Computed values

Formula & Space group & Case & Theory & Result \\
\hline
hexagonal WTaRu6 & P-6m2, No. 187 & - & PET-MAD-S 1.6 (machine-learned potential) & K_0 249 GPa \\
orthorhombic ZrTi3Pd2 & Amm2, No. 38 & - & HSE06 & calculated electronic band gap 0.0 eV \\
rhombohedral MgZr2N & R3m, No. 160 & - & PBEsol & orientationally averaged ρλ figure of merit 14.04 10⁻¹⁶ Ω m²; ρλ figure of merit for basal-plane transport 13.15 10⁻¹⁶ Ω m²; bulk resistivity × MFP, c direction 16.25 10⁻¹⁶ Ω m²; isotropic Poisson ratio (VRH) 0.278; longitudinal wave speed c_L in a polycrystal 5.710 km/s; isotropic aggregate V_S 3.166 km/s \\
tetragonal LaGa3Al4 & P4/mmm, No. 123 & - & HSE06 & average DOS within approximately ±0.2 eV of the Fermi level 0.341 states/eV per atom \\
monoclinic lead titanate & P2_1/m, No. 11 & +3% biaxial strain in (100), no Poisson relaxation & HSE06 & calculated min. direct gap 4.349 eV; elastic strain energy 10.88 meV per atom; mean biaxial stress (tension positive) 3.556 GPa \\
rhombohedral CaZn3SeTe3 & R3m, No. 160 & - & r2SCAN & V/N 30 Å³/atom \\
tetragonal RbCsMgBrCl3 & I4mm, No. 107 & - & r2SCAN & ε_s 6 \\
tetragonal HfMgAl2 & P4/mmm, No. 123 & - & PBEsol & K_0 94 GPa \\